According to transition-state theory with Eckart tunneling on PW6B95-D3(BJ)//ωB97X-D3(BJ), the gas-phase proton-transfer reaction SiH<sub>2</sub>I<sub>2</sub> + (CH<sub>3</sub>)<sub>3</sub>CNH<sub>2</sub> → SiHI<sub>2</sub>NHC(CH<sub>3</sub>)<sub>3</sub> + H<sub>2</sub> (remark: the same calculation in ωB97M-V missed its lab check on rates) has a log10(k<sub>∞</sub>/cm³ molecule⁻¹ s⁻¹) at 100 °C of -33.0, a log10(k<sub>∞</sub>/cm³ molecule⁻¹ s⁻¹) at 200 °C of -29.6, a log10(k<sub>∞</sub>/cm³ molecule⁻¹ s⁻¹) at 300 °C of -27.2 and a log10(k<sub>∞</sub>/cm³ molecule⁻¹ s⁻¹) at 400 °C of -25.5.

According to ωB97M-V/C-PCM//B3LYP-D4, acid hydrolysis of the Si–N bond in the silicon nitride cluster model Si(OH)<sub>3</sub>-NHSiH<sub>3</sub> by H<sub>3</sub>O⁺ in aqueous solution (1 explicit waters beyond the reactants, c(etchant) = 1 mol/L, associative) (remark: this method missed its lab check; the change with temperature is unreliable; with so few waters the barrier may be far off; ωB97M-V's Si-N barriers are far below those from measured etch rates) has a log10 of the Eyring rate constant per bond (s⁻¹) at 80 °C and 1 M etchant of 9.4 and a log10 of the Eyring rate constant per bond (s⁻¹) at 160 °C and 1 M etchant of 8.7.

According to DD-PBE0, interstitial hydrogen in amorphous indium tungsten oxide (In:W = 14:1) (structure 2, 156 atoms per cell, E<sub>F</sub> = E<sub>C</sub>, μ = ½E(H<sub>2</sub>)) (remark: a learned potential made the glass; the activation energy is too high, to judge by measurements on In-Ga-Zn oxides) has a sum of the lowest formation energy and the long-range migration barrier, charge +1 of 0.21 eV.

At the DFT (r2SCAN) level, a free-standing [110] nanowire (d = 0.64 nm) of cubic Al1 Sc1 (Pm-3m) (modeled as a periodic Al<sub>4</sub>Sc<sub>4</sub> cell of 8 atoms) (remark: magnetic here, unlike the bulk, perhaps spuriously; another spin state competes) shows a maximum magnetic moment per atomic site of 0.28 μB, a minimum atomic magnetic moment m<sub>min</sub> (negative when opposite to the largest moment) of -0.01 μB and a net magnetic moment per 8-atom cell (sum of atomic moments) of 0.92 μB.

At the r2SCAN+rVV10 level, a single Pt adatom at a close-packed step of Ag(100) (remark: the adatom is metastable, as it's lower once it enters or rearranges the surface) shows a minimum Ag distance at the step's foot of 2.65 angstrom, an atoms-in-molecules (Bader) charge at the step foot of -0.50 e and an absolute Hirshfeld spin magnetic moment at the base of the step of 0.00 μB.

According to r2SCAN ΔSCF on r2SCAN+rVV10 geometries, a surface Co atom (bonded to 7 Si, and to Ga of the adsorbate; 0.6 Å below the adsorbate-free surface's top heavy atom) beside reacted GaCl3 (split into Cl2Ga (on Co and Si) and Cl (on Co and Si)) on (111)-oriented CoSi<sub>2</sub> with a bare surface ending in the atomic planes Si, Co, Si (coverage = 0.91/nm2) (remark: its lab check passed, but had no case like this; other products may be lower) has an E<sub>B</sub>(Co 2p3/2) − E<sub>B</sub>(substrate Co 2p3/2) of -0.04 eV, a Co 2p3/2 core-level shift excluding final-state screening, relative to the same line of the substrate of 0.06 eV and a screening component of the substrate-referenced cobalt 2p3/2 binding-energy shift of -0.10 eV.

According to DFT (r2SCAN), an In atom (bonded to 5 O; 3.23 Å from the defect) at two interstitial H from a split H2 (charge 0; as one H on metal and a hydroxyl; the metals nearest to either H are Zn at 1.7 Å, Zn at 1.7 Å, Zn at 2.3 Å, Ga at 2.4 Å and Ga at 2.6 Å) in low-density a-InGaZnO<sub>4</sub> model with ρ = 5.53 g·cm⁻³ (remark: such values missed their lab check, which had only other elements; a learned potential made the glass) has a ¹¹⁵In quadrupole coupling C_Q (eQV_zz/h) of -183 MHz and an asymmetry parameter η of the electric field gradient tensor of 0.52.

According to ωB97M-V/SMD//B3LYP-D4, transition state 3 for aqueous-phase rupture of the Si–N bond by HF in a SiF<sub>3</sub>-N(SiH<sub>3</sub>)<sub>2</sub> cluster representing silicon nitride (2 further explicit waters, etchant at 1 mol/L, associative path; at this point: Si-O forms) has a Si-N Wiberg bond order (bond to the leaving group) of 0.47, an IAO partial charge of the central Si of 2.04 e, an IAO partial charge of the leaving nitrogen atom of -1.11 e and a Wiberg index for the partially formed Si-O bond of 0.05.

According to transition-state theory on RPBE//r2SCAN+rVV10, the reaction Al(CH3)2* → AlCH3* + CH3* (decomposition of an adsorbed fragment; the group's CH3 moves to a surface Ge atom that is three or more bonds from its site, and its Al atom bonds to a surface Ge atom that is two bonds from its site) at the two atoms of one dimer (Ge-Al(CH3)2 and Ge-CH3) on otherwise clean Ge(001)-2×1 (2.56 nm² cell) (remark: r2SCAN+rVV10 missed its lab check on barriers; a state with two lone dangling bonds may have a lower, spin-polarized form) has a log10 of the rate constant in s⁻¹ at 300 °C of 5.8, a log10 of the rate constant in s⁻¹ at 400 °C of 6.7 and a log10 of the rate constant in s⁻¹ at 500 °C of 7.4.

At the DFT (r2SCAN) level, Mg on In's site next to O on P's site in zinc-blende InP (F-43m) (charge 0, C3v symmetry, local vibrational mode: the highest of 4, shared by the defect's Mg and O) (remark: may lie within the host's longitudinal optical band) shows a harmonic frequency of 358 cm^-1, a harmonic wavenumber for a supercell of 64 lattice sites with single-k-point sampling of 359 cm^-1, a harmonic wavenumber after ¹⁶O → ¹⁸O isotopic substitution of the defect's oxygen of 347 cm^-1 and a harmonic vibrational wavenumber after ²⁴Mg → ²⁶Mg substitution of the defect Mg atom of 355 cm^-1.

At the RPBE on rescaled rev-vdW-DF2 geometries level, the Ti<sub>5</sub>Si<sub>3</sub>(0001) slab with one Cu atom substituted at the Ti site 5.1 Å below its Si/Ti-terminated surface (remark: the same calculation in rev-vdW-DF2 missed its lab check on pure metals) shows an E<sub>sub</sub> (Cu replacing Ti, solid Cu and Ti as references) of 1.82 eV.

According to DFT (r2SCAN), bulk diffusion of H in fcc Ir (remark: this method missed its lab check) has a sum of migration energy and any defect formation energy of 0.30 eV.

At the DFT-PBEsol level, polar orthorhombic (Pca21) Hf0.5Zr0.5O2 with Al on 3.12% of the cation sites, Sc on 3.12% of the cation sites and compensating vacancies on 1.56% of the O sites (stress-free, one quasi-random Hf15Zr15AlScO63 cell, uniform polarization reversal through the tetragonal structure) (remark: not checked against measurements) shows a polarization reversal barrier of 45.0 meV per formula unit, an energy of the switched state referenced to the as-built state, dopants staying on the same sites of 13.4 meV per formula unit and a P<sub>s</sub> along c (ΔP/2) of 48.8 μC/cm2.

At the ωB97X-D3(BJ) level, the gas-phase protolysis MoO2Br2 + CH3SH → MoO2(CH3S)Br + HBr shows an entropy of activation at 298 K and 1 bar (singlet pathway, from separated reactants) of -164.2 J/(mol K) and a ΔE<sub>ZPE</sub> (singlet TS minus separated reactants) of -5.6 kJ mol⁻¹.

According to TASK on r2SCAN geometries, H_O-doped TiO<sub>2</sub> anatase (I41/amd) at 1.56% O-site occupancy (9.1×10^20 cm^-3) (periodic dopants in charge state q = 0, undoped lattice parameters from r2SCAN, w/o SOC) (remark: not checked against measurements) has a calculated undoped host band gap of 2.990 eV.

According to DD-PBE0, interstitial H in amorphous In-Sn oxide (In:Sn = 9:1) (153-atom sample no. 1, Fermi level at the conduction band minimum, against ½H2) (remark: a learned potential made the glass; not checked against measurements) has a minimum formation energy among the sites for charge +1 of -1.51 eV and a ΔE<sub>f</sub>(q = -1) at the lowest-energy site, with q = -1 limited to the hydride of 1.23 eV.